Calculated properties

Q: What does r2SCAN meta-GGA give for a neutral zinc vacancy (V_Zn) (site 6 of 7) in Mg1 S7 Te1 Zn7 [P1] (32-atom simulation cell) (remark: doubtful: the moment doesn't fit the electron count, so bands are partly filled on this k-mesh)?
A: The calculated largest energy gap near the Fermi level is 2.122 eV and the calculated energy of the lowest unoccupied state relative to the highest occupied state is 0.000 eV.